When monoclinic Y<sub>2</sub>Sc<sub>2</sub>CBr<sub>4</sub>Cl in C2/m, no. 12 is calculated with r2SCAN+rVV10, the Sc–C nearest-neighbor distance is 2.24 angstrom, the Y–C nearest-neighbor distance is 2.46 angstrom, the Sc–Br nearest-neighbor distance is 2.72 angstrom and the Y–Cl nearest-neighbor distance is 2.87 angstrom.

Experimentally, Na4PbGe2S6 (monoclinic) has a band gap of 2.43 eV. When monoclinic Na<sub>4</sub>PbGe<sub>2</sub>S<sub>6</sub> in C2, no. 5 is calculated with HSE, the calculated electronic band gap is 2.80 eV.

We ran r²SCAN on tetragonal YbFeNiGe<sub>2</sub> in I-4m2, no. 119 and found that its Yb-5d N(E<sub>F</sub>) per eV per Yb atom is 0.33, its Yb-4f N(E<sub>F</sub>) per eV per Yb atom is 1.48, its Fe-3d N(E<sub>F</sub>) per eV per Fe atom is 1.35, its Ni-3d N(E<sub>F</sub>) per eV per Ni atom is 0.66, its Ge-4s N(E<sub>F</sub>) per eV per Ge atom is 0.027 and its Ge-4p N(E<sub>F</sub>) per eV per Ge atom is 0.28.

We ran r²SCAN on YScCu2Sn2 in P3m1 and found that its unscreened Drude plasma energy is 1.99 eV, its unscreened plasma energy (minimum over polarisation directions) is 1.33 eV, its lowest volume plasmon energy E<sub>p</sub> is 13.73 eV, its opaque-surface solar absorptance α<sub>sol</sub> is 49 %, its daylight transmission at 10 nm thickness is 21 % and its bandwidth of hyperbolic dispersion is 0.04 eV.